(10-10)-oriented hexagonal YbZnIn surface (P6_3/mmc), ZnIn termination above 2 Yb
functional: DFT (r2SCAN)
WF: 4.55 eV

(110)-oriented cubic terbium monoantimonide surface (Fm-3m), TbSb termination above TbSb
functional: r2SCAN+rVV10
WF: 4.08 eV

(0001)-oriented hexagonal LuAuSi surface (P-6m2), half a plane of Lu termination above Au
functional: DFT (r2SCAN)
WF: 2.63 eV

(110)-oriented tetragonal Nb21S8 surface (I4/m), Nb termination above S
functional: DFT (r2SCAN)
WF: 4.36 eV

(101)-oriented tetragonal SmMn2Si2 surface (I4/mmm), Mn termination above Si
functional: DFT (r2SCAN)
WF: 4.08 eV

(100)-oriented tetragonal Y5MgCu4 surface (P4/mmm), Cu (out of MgCu4) termination above 5 Y
functional: DFT (r2SCAN)
WF: 3.54 eV

(11-22)-oriented hexagonal ScAuAl surface (P-62c), AuAl termination above Sc
functional: DFT (r2SCAN)
WF: 4.31 eV

Zr2Co3Ir (R-3m), (01-12) surface, ending in half a plane of Co over Zr
functional: DFT (r2SCAN)
WF: 3.90 eV

(110)-oriented NaCl-type indium(II) telluride surface, InTe termination above InTe
functional: r2SCAN+rVV10
WF: 4.42 eV

(001)-oriented tetragonal YPd2O4 surface (I4_1/a), half a plane of Pd termination above 2 O
functional: DFT (r2SCAN)
WF: 5.13 eV

(001)-oriented orthorhombic TaMn2B4 surface (Immm), Mn termination above B
functional: DFT (r2SCAN)
WF: 3.40 eV

(0001)-oriented rhombohedral V5Ga2C3 surface (R-3m), Ga termination above V, C and V
functional: DFT (r2SCAN)
WF: 4.38 eV